Relaxed structures from a DFT study of Ru at the coincidence interface of Mo(110) with N-terminated wurtzite AlN(000-1)

They can include metastable forms and reference structures, such as a clean host or a free molecule. Learned potentials proposed many of the starting structures, and made any amorphous part.

A periodic cell (Al40Mo71N40Ru), relaxed in r2SCAN with the first 32 atoms held:
152
Lattice="-2.7286 7.7175 0 -10.9142 0 0 -1.0442 -0.6612 23.7837" pbc="T T T"
N -10.884 4.419 20.343
N -5.427 4.419 20.343
N -8.123 -0.19 20.369
N -2.667 -0.19 20.369
N -10.875 1.337 20.422
N -5.418 1.337 20.422
N -8.164 2.907 20.392
N -2.707 2.907 20.392
N -13.583 5.993 20.377
N -8.126 5.993 20.377
Al -9.059 1.349 21.027
Al -3.602 1.349 21.027
Al -11.819 2.879 21.017
Al -6.362 2.879 21.017
Al -9.093 4.477 21.002
Al -3.636 4.477 21.002
Al -11.752 5.965 21.004
Al -6.295 5.965 21.004
Al -11.789 -0.212 21.061
Al -6.333 -0.212 21.061
Mo -10.664 1.088 23.52
Mo -5.207 1.088 23.52
Mo -7.94 1.014 23.633
Mo -2.483 1.014 23.633
Mo -8.805 3.602 23.628
Mo -3.348 3.602 23.628
Mo -9.786 6.134 23.608
Mo -4.329 6.134 23.608
Mo -11.526 3.683 23.651
Mo -6.069 3.683 23.651
Mo -12.526 6.201 23.652
Mo -7.07 6.201 23.652
Mo -10.529 0.438 2.02
Mo -7.812 0.432 1.998
Mo -5.071 0.439 2.021
Mo -2.355 0.432 1.997
Mo -11.42 2.992 2.01
Mo -8.71 2.988 2.018
Mo -5.964 2.992 2.01
Mo -3.253 2.989 2.017
Mo -12.351 5.566 2.03
Mo -9.607 5.583 2.038
Mo -6.894 5.566 2.03
Mo -4.151 5.582 2.039
Mo -9.61 1.711 4.24
Mo -4.157 1.712 4.24
Mo -7.798 4.287 4.249
Mo -2.343 4.287 4.246
Mo -8.711 6.865 4.242
Mo -3.254 6.866 4.242
Mo -6.89 1.717 4.253
Mo -1.435 1.719 4.255
Mo -10.523 4.284 4.256
Mo -5.067 4.284 4.257
Mo -11.439 6.862 4.252
Mo -5.984 6.862 4.254
Mo -10.528 0.431 6.485
Mo -7.79 0.426 6.484
Mo -5.075 0.433 6.488
Mo -2.338 0.432 6.471
Mo -11.441 3.004 6.452
Mo -8.708 3 6.483
Mo -5.988 3.008 6.464
Mo -3.259 3.01 6.5
Mo -12.344 5.571 6.471
Mo -9.618 5.57 6.488
Mo -6.889 5.573 6.483
Mo -4.166 5.573 6.486
Mo -9.65 1.717 8.687
Mo -6.921 1.713 8.728
Mo -4.189 1.722 8.688
Mo -1.463 1.713 8.729
Mo -10.522 4.305 8.699
Mo -7.801 4.282 8.723
Mo -5.079 4.32 8.733
Mo -2.338 4.279 8.69
Mo -8.673 6.841 8.735
Mo -3.235 6.845 8.706
Mo -11.413 6.878 8.727
Mo -5.949 6.902 8.717
Ru -6.692 5.651 10.817
Mo -10.596 0.394 10.877
Mo -5.16 0.423 10.884
Mo -7.752 0.468 10.86
Mo -2.3 0.455 10.852
Mo -11.537 2.999 10.903
Mo -8.849 2.983 10.893
Mo -6.082 2.957 10.92
Mo -3.417 2.988 10.906
Mo -9.594 5.471 10.895
Mo -4.045 5.51 10.911
Mo -12.213 5.6 10.895
N -6.359 -0.18 12.797
N -0.907 -0.176 12.817
N -9.028 1.336 12.761
N -3.567 1.345 12.76
N -9.081 4.408 12.86
N -3.628 4.405 12.879
N -11.77 2.896 13.026
N -6.321 2.909 13.023
N -11.831 5.948 13.012
N -6.343 5.969 13.001
Al -8.137 5.963 13.441
Al -8.163 -0.221 13.498
Al -2.705 -0.209 13.506
Al -10.863 1.356 13.488
Al -5.405 1.365 13.482
Al -8.114 2.89 13.527
Al -2.648 2.888 13.531
Al -10.872 4.427 13.529
Al -5.423 4.446 13.527
Al -13.63 5.969 13.49
N -8.137 -0.182 15.381
N -2.68 -0.178 15.389
N -10.848 1.332 15.38
N -5.393 1.334 15.373
N -8.151 2.887 15.402
N -2.692 2.888 15.407
N -10.86 4.435 15.425
N -5.406 4.436 15.426
N -13.622 5.982 15.385
N -8.161 5.981 15.36
Al -6.329 -0.198 15.984
Al -0.877 -0.192 15.997
Al -9.061 1.346 16.012
Al -3.607 1.348 16.013
Al -11.783 2.882 15.988
Al -6.328 2.882 15.985
Al -9.062 4.444 16
Al -3.61 4.439 16.008
Al -11.8 5.981 15.974
Al -6.346 5.983 15.97
N -11.796 -0.189 17.882
N -6.338 -0.191 17.874
N -9.076 1.351 17.898
N -3.621 1.352 17.899
N -11.804 2.876 17.885
N -6.348 2.875 17.883
N -9.064 4.443 17.887
N -3.608 4.442 17.891
N -11.8 5.988 17.868
N -6.345 5.988 17.866
Al -8.14 -0.194 18.484
Al -2.686 -0.194 18.484
Al -10.88 1.342 18.509
Al -5.424 1.341 18.508
Al -8.155 2.899 18.495
Al -2.698 2.898 18.496
Al -10.883 4.433 18.461
Al -5.428 4.433 18.461
Al -13.599 5.989 18.487
Al -8.142 5.989 18.486

A periodic cell (Al40Mo71N40Ru), relaxed in r2SCAN with the first 32 atoms held:
152
Lattice="-2.7286 7.7175 0 -10.9142 0 0 -1.0442 -0.6612 23.7837" pbc="T T T"
N -10.884 4.419 20.343
N -5.427 4.419 20.343
N -8.123 -0.19 20.369
N -2.667 -0.19 20.369
N -10.875 1.337 20.422
N -5.418 1.337 20.422
N -8.164 2.907 20.392
N -2.707 2.907 20.392
N -13.583 5.993 20.377
N -8.126 5.993 20.377
Al -9.059 1.349 21.027
Al -3.602 1.349 21.027
Al -11.819 2.879 21.017
Al -6.362 2.879 21.017
Al -9.093 4.477 21.002
Al -3.636 4.477 21.002
Al -11.752 5.965 21.004
Al -6.295 5.965 21.004
Al -11.789 -0.212 21.061
Al -6.333 -0.212 21.061
Mo -10.664 1.088 23.52
Mo -5.207 1.088 23.52
Mo -7.94 1.014 23.633
Mo -2.483 1.014 23.633
Mo -8.805 3.602 23.628
Mo -3.348 3.602 23.628
Mo -9.786 6.134 23.608
Mo -4.329 6.134 23.608
Mo -11.526 3.683 23.651
Mo -6.069 3.683 23.651
Mo -12.526 6.201 23.652
Mo -7.07 6.201 23.652
Mo -10.522 0.442 2.02
Mo -7.806 0.434 1.998
Mo -5.068 0.441 2.022
Mo -2.349 0.433 1.998
Mo -11.416 2.994 2.01
Mo -8.704 2.991 2.018
Mo -5.959 2.994 2.009
Mo -3.249 2.989 2.017
Mo -12.348 5.568 2.031
Mo -9.603 5.583 2.039
Mo -6.89 5.569 2.032
Mo -4.146 5.584 2.039
Mo -9.606 1.713 4.239
Mo -4.15 1.714 4.237
Mo -7.791 4.29 4.249
Mo -2.335 4.29 4.248
Mo -8.705 6.868 4.246
Mo -3.25 6.868 4.246
Mo -6.882 1.72 4.255
Mo -1.427 1.718 4.252
Mo -10.515 4.286 4.256
Mo -5.059 4.285 4.256
Mo -11.429 6.864 4.255
Mo -5.976 6.864 4.25
Mo -10.517 0.436 6.487
Mo -7.791 0.432 6.475
Mo -5.06 0.435 6.489
Mo -2.34 0.44 6.485
Mo -11.429 3.008 6.455
Mo -8.696 3.008 6.495
Mo -5.972 3.005 6.465
Mo -3.243 3.011 6.491
Mo -12.333 5.574 6.469
Mo -9.603 5.574 6.496
Mo -6.873 5.57 6.477
Mo -4.155 5.582 6.476
Mo -9.632 1.73 8.694
Mo -6.913 1.701 8.734
Mo -4.193 1.735 8.727
Mo -1.452 1.712 8.723
Mo -10.515 4.311 8.701
Mo -7.772 4.276 8.725
Mo -5.045 4.311 8.726
Mo -2.328 4.288 8.684
Mo -11.398 6.883 8.736
Mo -8.677 6.853 8.705
Mo -5.944 6.879 8.726
Mo -3.217 6.857 8.703
Ru -6.111 3.002 10.819
Mo -10.566 0.409 10.884
Mo -5.062 0.36 10.888
Mo -7.728 0.496 10.859
Mo -2.294 0.47 10.86
Mo -11.545 3.012 10.921
Mo -8.904 2.986 10.914
Mo -3.317 3.007 10.898
Mo -9.518 5.517 10.908
Mo -4.087 5.509 10.885
Mo -12.201 5.618 10.878
Mo -6.758 5.663 10.896
N -3.588 1.34 12.738
N -6.371 -0.172 12.81
N -0.916 -0.17 12.817
N -9.037 1.345 12.753
N -9.083 4.414 12.873
N -3.634 4.405 12.861
N -11.777 2.9 13.039
N -6.334 2.89 13.003
N -6.372 5.941 13.012
N -11.838 5.954 13.01
Al -8.175 -0.214 13.493
Al -2.717 -0.22 13.496
Al -10.871 1.359 13.492
Al -5.426 1.373 13.477
Al -8.107 2.893 13.527
Al -2.661 2.89 13.531
Al -10.88 4.436 13.529
Al -5.431 4.404 13.506
Al -13.638 5.967 13.478
Al -8.173 5.973 13.488
N -8.145 -0.18 15.38
N -2.689 -0.181 15.38
N -10.854 1.332 15.382
N -5.399 1.333 15.373
N -8.156 2.887 15.404
N -2.701 2.885 15.404
N -10.866 4.437 15.427
N -5.411 4.431 15.415
N -13.63 5.981 15.379
N -8.171 5.983 15.382
Al -6.34 -0.192 15.991
Al -0.884 -0.195 15.992
Al -9.067 1.347 16.013
Al -3.614 1.345 16.012
Al -11.79 2.883 15.986
Al -6.332 2.882 15.985
Al -9.07 4.439 16.008
Al -3.618 4.439 16.003
Al -11.808 5.983 15.972
Al -6.347 5.978 15.969
N -11.801 -0.19 17.879
N -6.343 -0.189 17.878
N -3.624 1.35 17.898
N -9.08 1.351 17.899
N -11.808 2.876 17.883
N -6.351 2.875 17.883
N -9.068 4.442 17.891
N -3.612 4.441 17.888
N -11.805 5.988 17.866
N -6.346 5.986 17.864
Al -8.145 -0.194 18.485
Al -2.689 -0.195 18.484
Al -10.884 1.341 18.508
Al -5.427 1.341 18.509
Al -8.158 2.898 18.496
Al -2.702 2.898 18.495
Al -10.888 4.433 18.461
Al -5.431 4.432 18.462
Al -13.603 5.988 18.486
Al -8.145 5.989 18.486

A periodic cell (Al40Mo71N40Ru), relaxed in r2SCAN with the first 32 atoms held:
152
Lattice="-2.7286 7.7175 0 -10.9142 0 0 -1.0442 -0.6612 23.7837" pbc="T T T"
N -10.884 4.419 20.343
N -5.427 4.419 20.343
N -8.123 -0.19 20.369
N -2.667 -0.19 20.369
N -10.875 1.337 20.422
N -5.418 1.337 20.422
N -8.164 2.907 20.392
N -2.707 2.907 20.392
N -13.583 5.993 20.377
N -8.126 5.993 20.377
Al -9.059 1.349 21.027
Al -3.602 1.349 21.027
Al -11.819 2.879 21.017
Al -6.362 2.879 21.017
Al -9.093 4.477 21.002
Al -3.636 4.477 21.002
Al -11.752 5.965 21.004
Al -6.295 5.965 21.004
Al -11.789 -0.212 21.061
Al -6.333 -0.212 21.061
Mo -10.664 1.088 23.52
Mo -5.207 1.088 23.52
Mo -7.94 1.014 23.633
Mo -2.483 1.014 23.633
Mo -8.805 3.602 23.628
Mo -3.348 3.602 23.628
Mo -9.786 6.134 23.608
Mo -4.329 6.134 23.608
Mo -11.526 3.683 23.651
Mo -6.069 3.683 23.651
Mo -12.526 6.201 23.652
Mo -7.07 6.201 23.652
Mo -10.529 0.439 2.015
Mo -7.811 0.433 1.997
Mo -5.071 0.439 2.018
Mo -2.355 0.431 1.997
Mo -11.423 2.991 2.009
Mo -8.711 2.988 2.017
Mo -5.963 2.992 2.008
Mo -3.253 2.988 2.015
Mo -12.352 5.567 2.029
Mo -9.609 5.582 2.035
Mo -6.895 5.567 2.03
Mo -4.15 5.581 2.04
Mo -9.618 1.713 4.236
Mo -6.892 1.718 4.248
Mo -4.157 1.711 4.238
Mo -1.431 1.714 4.25
Mo -7.801 4.287 4.243
Mo -11.445 6.863 4.249
Mo -8.713 6.866 4.241
Mo -5.983 6.861 4.249
Mo -3.256 6.864 4.241
Mo -10.526 4.285 4.256
Mo -5.066 4.285 4.251
Mo -2.344 4.285 4.252
Mo -10.532 0.433 6.494
Mo -7.806 0.435 6.472
Mo -5.072 0.432 6.48
Mo -2.34 0.431 6.481
Mo -11.442 3.003 6.458
Mo -8.708 3.002 6.487
Mo -5.983 3.005 6.457
Mo -3.243 3.012 6.476
Mo -12.349 5.576 6.473
Mo -9.632 5.568 6.468
Mo -6.885 5.571 6.467
Mo -4.168 5.577 6.488
Mo -9.65 1.73 8.692
Mo -6.927 1.714 8.72
Mo -4.183 1.729 8.688
Mo -1.471 1.706 8.748
Mo -10.53 4.301 8.695
Mo -7.808 4.299 8.69
Mo -5.057 4.295 8.704
Mo -2.338 4.279 8.696
Mo -8.708 6.828 8.664
Mo -3.233 6.848 8.716
Mo -11.408 6.884 8.739
Mo -5.958 6.876 8.731
Ru -5.155 0.396 10.651
Mo -10.563 0.4 10.902
Mo -7.787 0.493 10.871
Mo -2.267 0.471 10.899
Mo -3.451 2.873 10.93
Mo -11.524 3.009 10.907
Mo -8.84 3.045 10.898
Mo -6.119 3.05 10.909
Mo -4.082 5.473 10.893
Mo -12.194 5.62 10.893
Mo -9.511 5.597 10.914
Mo -6.707 5.599 10.899
N -6.397 -0.233 12.827
N -0.902 -0.168 12.828
N -9.035 1.328 12.765
N -3.515 1.38 12.82
N -9.067 4.403 12.866
N -3.621 4.414 12.874
N -11.755 2.908 13.024
N -6.307 2.87 13.006
N -11.84 5.944 13.014
N -6.369 5.963 13.001
Al -5.38 1.305 13.413
Al -8.173 -0.232 13.514
Al -2.704 -0.202 13.517
Al -10.864 1.365 13.502
Al -8.103 2.873 13.526
Al -10.862 4.436 13.529
Al -5.417 4.421 13.518
Al -13.633 5.972 13.493
Al -8.168 5.964 13.497
Al -2.631 2.908 13.55
N -5.389 1.321 15.345
N -8.144 -0.185 15.396
N -2.678 -0.186 15.396
N -10.849 1.336 15.389
N -8.147 2.88 15.4
N -2.682 2.898 15.424
N -10.854 4.437 15.429
N -5.404 4.429 15.417
N -13.623 5.984 15.39
N -8.157 5.973 15.389
Al -6.329 -0.194 15.984
Al -0.876 -0.192 16.002
Al -9.061 1.345 16.018
Al -3.609 1.349 16.001
Al -11.779 2.887 15.998
Al -6.318 2.867 15.971
Al -9.059 4.434 16.01
Al -3.609 4.441 16.012
Al -11.801 5.979 15.981
Al -6.339 5.975 15.979
N -11.795 -0.189 17.886
N -6.337 -0.191 17.875
N -9.075 1.35 17.903
N -3.621 1.351 17.894
N -11.801 2.876 17.892
N -6.344 2.871 17.876
N -9.062 4.439 17.893
N -3.61 4.443 17.895
N -11.8 5.985 17.873
N -6.341 5.984 17.871
Al -8.139 -0.195 18.483
Al -2.686 -0.194 18.483
Al -10.878 1.342 18.511
Al -5.422 1.339 18.506
Al -8.151 2.896 18.495
Al -2.699 2.897 18.493
Al -10.882 4.432 18.464
Al -5.428 4.429 18.462
Al -13.6 5.988 18.488
Al -8.141 5.988 18.485

A periodic cell (Al40Mo71N40Ru), relaxed in r2SCAN with the first 32 atoms held:
152
Lattice="-2.7286 7.7175 0 -10.9142 0 0 -1.0442 -0.6612 23.7837" pbc="T T T"
N -10.884 4.419 20.343
N -5.427 4.419 20.343
N -8.123 -0.19 20.369
N -2.667 -0.19 20.369
N -10.875 1.337 20.422
N -5.418 1.337 20.422
N -8.164 2.907 20.392
N -2.707 2.907 20.392
N -13.583 5.993 20.377
N -8.126 5.993 20.377
Al -9.059 1.349 21.027
Al -3.602 1.349 21.027
Al -11.819 2.879 21.017
Al -6.362 2.879 21.017
Al -9.093 4.477 21.002
Al -3.636 4.477 21.002
Al -11.752 5.965 21.004
Al -6.295 5.965 21.004
Al -11.789 -0.212 21.061
Al -6.333 -0.212 21.061
Mo -10.664 1.088 23.52
Mo -5.207 1.088 23.52
Mo -7.94 1.014 23.633
Mo -2.483 1.014 23.633
Mo -8.805 3.602 23.628
Mo -3.348 3.602 23.628
Mo -9.786 6.134 23.608
Mo -4.329 6.134 23.608
Mo -11.526 3.683 23.651
Mo -6.069 3.683 23.651
Mo -12.526 6.201 23.652
Mo -7.07 6.201 23.652
Mo -7.796 0.449 1.998
Mo -2.343 0.449 1.996
Mo -10.515 0.453 2.018
Mo -5.057 0.455 2.018
Mo -11.409 3.008 2.009
Mo -8.697 3.002 2.014
Mo -5.95 3.01 2.009
Mo -3.239 3.004 2.017
Mo -12.339 5.583 2.028
Mo -9.595 5.598 2.039
Mo -6.882 5.582 2.031
Mo -4.138 5.597 2.038
Mo -9.592 1.738 4.238
Mo -6.871 1.739 4.25
Mo -4.138 1.736 4.239
Mo -1.412 1.74 4.249
Mo -2.322 4.312 4.246
Mo -8.69 6.89 4.244
Mo -3.236 6.893 4.238
Mo -10.5 4.309 4.251
Mo -7.777 4.313 4.25
Mo -5.045 4.308 4.255
Mo -11.42 6.885 4.255
Mo -5.961 6.885 4.251
Mo -10.503 0.472 6.491
Mo -7.765 0.469 6.476
Mo -5.043 0.459 6.479
Mo -2.314 0.468 6.478
Mo -11.41 3.044 6.455
Mo -8.675 3.039 6.489
Mo -5.951 3.041 6.463
Mo -3.218 3.043 6.489
Mo -12.311 5.621 6.454
Mo -9.587 5.612 6.487
Mo -6.852 5.606 6.474
Mo -4.137 5.615 6.483
Mo -4.159 1.747 8.688
Mo -9.607 1.764 8.685
Mo -6.869 1.753 8.736
Mo -1.426 1.758 8.73
Mo -10.493 4.345 8.691
Mo -7.763 4.327 8.706
Mo -5.032 4.349 8.696
Mo -2.281 4.358 8.67
Mo -11.366 6.924 8.736
Mo -8.653 6.886 8.713
Mo -5.908 6.922 8.744
Mo -3.202 6.898 8.712
Ru -3.298 3.131 10.651
Mo -10.52 0.452 10.877
Mo -7.721 0.516 10.865
Mo -4.977 0.516 10.888
Mo -2.274 0.499 10.904
Mo -11.47 3.034 10.892
Mo -6.063 3.029 10.916
Mo -8.8 3.062 10.887
Mo -12.185 5.649 10.884
Mo -9.508 5.578 10.929
Mo -6.685 5.647 10.898
Mo -4.051 5.588 10.974
N -6.397 -0.224 12.786
N -0.937 -0.213 12.801
N -3.637 1.229 12.833
N -9.05 1.318 12.77
N -9.096 4.386 12.878
N -3.651 4.429 12.886
N -11.804 2.879 12.985
N -6.319 2.865 13.03
N -11.848 5.933 13.013
N -6.394 5.907 13.029
Al -2.723 2.846 13.424
Al -2.742 -0.27 13.531
Al -8.19 -0.241 13.498
Al -10.896 1.34 13.481
Al -5.437 1.307 13.512
Al -8.122 2.864 13.532
Al -10.9 4.407 13.522
Al -5.432 4.402 13.546
Al -13.635 5.949 13.511
Al -8.184 5.94 13.495
N -8.155 -0.201 15.385
N -2.691 -0.216 15.409
N -10.872 1.313 15.37
N -5.422 1.305 15.395
N -8.166 2.867 15.407
N -2.716 2.862 15.354
N -10.88 4.414 15.419
N -5.422 4.41 15.439
N -13.632 5.967 15.398
N -8.183 5.963 15.39
Al -6.355 -0.217 16.006
Al -0.891 -0.213 16.005
Al -9.083 1.328 16.009
Al -3.619 1.33 15.997
Al -11.818 2.863 15.967
Al -6.345 2.86 15.996
Al -9.084 4.418 16.007
Al -3.617 4.409 15.995
Al -11.812 5.962 15.979
Al -6.359 5.957 15.989
N -11.803 -0.2 17.887
N -6.35 -0.203 17.888
N -9.089 1.339 17.897
N -3.629 1.341 17.892
N -11.818 2.864 17.874
N -6.358 2.863 17.892
N -9.076 4.429 17.891
N -3.614 4.427 17.885
N -11.807 5.975 17.871
N -6.354 5.973 17.878
Al -8.152 -0.204 18.487
Al -2.694 -0.203 18.483
Al -10.891 1.334 18.507
Al -5.43 1.33 18.507
Al -8.165 2.887 18.496
Al -2.707 2.887 18.494
Al -10.895 4.419 18.46
Al -5.433 4.42 18.462
Al -13.607 5.976 18.485
Al -8.152 5.976 18.49

A periodic cell (Al40Mo71N40Ru), relaxed in r2SCAN with the first 32 atoms held:
152
Lattice="-2.7286 7.7175 0 -10.9142 0 0 -1.0442 -0.6612 23.7837" pbc="T T T"
N -10.884 4.419 20.343
N -5.427 4.419 20.343
N -8.123 -0.19 20.369
N -2.667 -0.19 20.369
N -10.875 1.337 20.422
N -5.418 1.337 20.422
N -8.164 2.907 20.392
N -2.707 2.907 20.392
N -13.583 5.993 20.377
N -8.126 5.993 20.377
Al -9.059 1.349 21.027
Al -3.602 1.349 21.027
Al -11.819 2.879 21.017
Al -6.362 2.879 21.017
Al -9.093 4.477 21.002
Al -3.636 4.477 21.002
Al -11.752 5.965 21.004
Al -6.295 5.965 21.004
Al -11.789 -0.212 21.061
Al -6.333 -0.212 21.061
Mo -10.664 1.088 23.52
Mo -5.207 1.088 23.52
Mo -7.94 1.014 23.633
Mo -2.483 1.014 23.633
Mo -8.805 3.602 23.628
Mo -3.348 3.602 23.628
Mo -9.786 6.134 23.608
Mo -4.329 6.134 23.608
Mo -11.526 3.683 23.651
Mo -6.069 3.683 23.651
Mo -12.526 6.201 23.652
Mo -7.07 6.201 23.652
Mo -10.53 0.43 2.019
Mo -7.814 0.422 1.998
Mo -5.073 0.429 2.018
Mo -2.354 0.422 1.996
Mo -11.422 2.983 2.008
Mo -8.712 2.98 2.017
Mo -5.965 2.982 2.005
Mo -3.255 2.979 2.016
Mo -12.354 5.556 2.029
Mo -9.609 5.573 2.037
Mo -6.895 5.558 2.029
Mo -4.152 5.573 2.037
Mo -9.618 1.696 4.239
Mo -4.158 1.694 4.235
Mo -1.435 1.701 4.25
Mo -7.8 4.269 4.244
Mo -2.343 4.27 4.245
Mo -11.441 6.848 4.249
Mo -8.715 6.849 4.24
Mo -5.985 6.847 4.247
Mo -3.256 6.849 4.243
Mo -6.89 1.7 4.252
Mo -10.526 4.268 4.256
Mo -5.069 4.269 4.252
Mo -5.986 2.973 6.446
Mo -10.53 0.416 6.481
Mo -7.802 0.407 6.475
Mo -5.066 0.404 6.492
Mo -2.343 0.406 6.478
Mo -11.447 2.982 6.461
Mo -8.71 2.982 6.487
Mo -3.249 2.979 6.483
Mo -12.352 5.549 6.474
Mo -4.171 5.548 6.479
Mo -9.626 5.552 6.481
Mo -6.893 5.551 6.466
Mo -9.651 1.697 8.702
Mo -6.93 1.681 8.729
Mo -4.19 1.693 8.7
Mo -1.477 1.687 8.74
Mo -10.522 4.275 8.7
Mo -7.795 4.262 8.682
Mo -5.097 4.251 8.661
Mo -2.351 4.254 8.683
Mo -11.419 6.845 8.731
Mo -8.689 6.825 8.703
Mo -3.223 6.843 8.705
Mo -5.944 6.833 8.751
Ru -4.051 5.415 10.707
Mo -10.642 0.327 10.876
Mo -7.751 0.448 10.866
Mo -5.138 0.364 10.877
Mo -2.301 0.469 10.891
Mo -8.85 2.94 10.903
Mo -3.414 2.948 10.935
Mo -11.562 2.995 10.91
Mo -6.076 2.993 10.891
Mo -9.542 5.474 10.903
Mo -12.17 5.572 10.89
Mo -6.783 5.606 10.889
N -6.37 -0.157 12.83
N -0.897 -0.125 12.849
N -9.017 1.366 12.769
N -3.568 1.364 12.76
N -9.083 4.428 12.88
N -3.623 4.405 12.886
N -11.773 2.913 13.028
N -6.313 2.922 13.015
N -11.846 5.969 13.003
N -6.375 5.974 12.983
Al -8.174 -0.2 13.505
Al -2.7 -0.202 13.505
Al -10.853 1.382 13.496
Al -5.41 1.38 13.485
Al -8.102 2.91 13.534
Al -2.647 2.909 13.549
Al -10.881 4.448 13.529
Al -5.404 4.455 13.51
Al -13.662 5.984 13.46
Al -8.171 5.99 13.487
N -8.142 -0.169 15.388
N -2.685 -0.169 15.387
N -5.393 1.349 15.378
N -10.844 1.353 15.39
N -8.148 2.903 15.409
N -2.69 2.897 15.42
N -10.864 4.451 15.427
N -5.408 4.452 15.418
N -13.626 5.995 15.374
N -8.164 5.997 15.383
Al -6.335 -0.179 15.992
Al -0.875 -0.18 15.989
Al -9.061 1.362 16.017
Al -3.608 1.358 16.017
Al -11.782 2.896 15.995
Al -6.325 2.899 15.986
Al -9.066 4.454 16.007
Al -3.611 4.455 16.002
Al -11.809 5.995 15.972
Al -6.344 5.993 15.977
N -11.797 -0.182 17.879
N -6.34 -0.182 17.879
N -9.075 1.359 17.903
N -3.621 1.357 17.902
N -11.804 2.884 17.89
N -6.347 2.884 17.884
N -3.61 4.45 17.889
N -9.066 4.45 17.891
N -11.803 5.995 17.868
N -6.344 5.995 17.87
Al -8.143 -0.188 18.484
Al -2.685 -0.188 18.485
Al -10.88 1.348 18.508
Al -5.424 1.349 18.508
Al -8.154 2.906 18.496
Al -2.699 2.906 18.495
Al -10.885 4.441 18.462
Al -5.427 4.44 18.462
Al -13.601 5.996 18.485
Al -8.143 5.996 18.486

A periodic cell (Al40Mo71N40Ru), relaxed in r2SCAN with the first 32 atoms held:
152
Lattice="-2.7286 7.7175 0 -10.9142 0 0 -1.0442 -0.6612 23.7837" pbc="T T T"
N -10.884 4.419 20.343
N -5.427 4.419 20.343
N -8.123 -0.19 20.369
N -2.667 -0.19 20.369
N -10.875 1.337 20.422
N -5.418 1.337 20.422
N -8.164 2.907 20.392
N -2.707 2.907 20.392
N -13.583 5.993 20.377
N -8.126 5.993 20.377
Al -9.059 1.349 21.027
Al -3.602 1.349 21.027
Al -11.819 2.879 21.017
Al -6.362 2.879 21.017
Al -9.093 4.477 21.002
Al -3.636 4.477 21.002
Al -11.752 5.965 21.004
Al -6.295 5.965 21.004
Al -11.789 -0.212 21.061
Al -6.333 -0.212 21.061
Mo -10.664 1.088 23.52
Mo -5.207 1.088 23.52
Mo -7.94 1.014 23.633
Mo -2.483 1.014 23.633
Mo -8.805 3.602 23.628
Mo -3.348 3.602 23.628
Mo -9.786 6.134 23.608
Mo -4.329 6.134 23.608
Mo -11.526 3.683 23.651
Mo -6.069 3.683 23.651
Mo -12.526 6.201 23.652
Mo -7.07 6.201 23.652
Mo -10.527 0.436 2.02
Mo -7.812 0.429 2.001
Mo -5.068 0.435 2.02
Mo -2.352 0.428 1.998
Mo -11.419 2.989 2.008
Mo -8.708 2.985 2.017
Mo -5.962 2.987 2.009
Mo -3.25 2.985 2.019
Mo -12.349 5.563 2.032
Mo -9.605 5.579 2.038
Mo -6.893 5.562 2.029
Mo -4.147 5.578 2.037
Mo -9.618 1.709 4.247
Mo -4.155 1.702 4.232
Mo -7.795 4.28 4.245
Mo -11.435 6.861 4.243
Mo -8.708 6.857 4.243
Mo -3.252 6.858 4.244
Mo -6.887 1.712 4.252
Mo -1.428 1.711 4.253
Mo -10.522 4.279 4.258
Mo -5.063 4.278 4.255
Mo -2.338 4.281 4.252
Mo -5.973 6.852 4.257
Mo -10.526 0.423 6.488
Mo -7.797 0.421 6.478
Mo -5.066 0.422 6.484
Mo -2.335 0.422 6.478
Mo -11.454 3.007 6.48
Mo -8.704 2.998 6.487
Mo -5.974 2.991 6.452
Mo -3.253 2.984 6.468
Mo -12.334 5.568 6.461
Mo -9.622 5.567 6.479
Mo -6.879 5.558 6.472
Mo -4.142 5.551 6.501
Mo -9.652 1.715 8.699
Mo -6.923 1.693 8.72
Mo -4.166 1.726 8.683
Mo -1.462 1.695 8.727
Mo -10.497 4.294 8.706
Mo -7.788 4.273 8.678
Mo -5.064 4.283 8.698
Ru -2.319 4.264 8.703
Mo -11.423 6.847 8.721
Mo -8.674 6.845 8.701
Mo -3.225 6.841 8.7
Mo -5.943 6.86 8.727
Mo -4.05 5.451 10.834
Mo -10.586 0.364 10.871
Mo -5.135 0.392 10.875
Mo -7.748 0.456 10.861
Mo -2.283 0.461 10.855
Mo -3.416 2.936 10.932
Mo -11.575 3.025 10.87
Mo -8.839 2.96 10.9
Mo -6.082 2.993 10.906
Mo -9.549 5.485 10.882
Mo -12.176 5.613 10.9
Mo -6.735 5.606 10.88
N -6.371 -0.165 12.822
N -0.91 -0.155 12.824
N -9.033 1.351 12.754
N -3.578 1.357 12.758
N -9.085 4.416 12.866
N -3.628 4.415 12.87
N -11.776 2.906 13.014
N -6.319 2.906 13.025
N -11.837 5.96 13.009
N -6.378 5.961 13.004
Al -8.173 -0.208 13.501
Al -2.712 -0.208 13.495
Al -10.87 1.372 13.484
Al -5.413 1.366 13.489
Al -8.112 2.9 13.529
Al -2.649 2.902 13.534
Al -10.879 4.434 13.519
Al -5.42 4.441 13.52
Al -13.642 5.982 13.476
Al -8.176 5.978 13.479
N -8.144 -0.174 15.384
N -2.687 -0.174 15.38
N -10.852 1.342 15.378
N -5.396 1.34 15.38
N -8.154 2.894 15.404
N -2.695 2.894 15.407
N -10.866 4.443 15.42
N -5.408 4.443 15.421
N -13.627 5.989 15.378
N -8.17 5.989 15.379
Al -6.338 -0.187 15.992
Al -0.881 -0.186 15.989
Al -9.067 1.354 16.013
Al -3.609 1.353 16.012
Al -11.786 2.889 15.987
Al -6.33 2.89 15.985
Al -9.07 4.447 16.005
Al -3.613 4.447 16.005
Al -11.806 5.987 15.971
Al -6.348 5.988 15.971
N -11.799 -0.185 17.877
N -6.342 -0.186 17.879
N -9.079 1.355 17.899
N -3.622 1.355 17.899
N -11.806 2.88 17.885
N -6.35 2.88 17.883
N -9.068 4.446 17.89
N -3.611 4.446 17.89
N -11.803 5.991 17.866
N -6.346 5.991 17.866
Al -8.144 -0.191 18.484
Al -2.687 -0.191 18.484
Al -10.883 1.345 18.508
Al -5.426 1.345 18.508
Al -8.157 2.902 18.496
Al -2.7 2.902 18.495
Al -10.887 4.436 18.462
Al -5.43 4.436 18.461
Al -13.602 5.992 18.486
Al -8.145 5.992 18.486
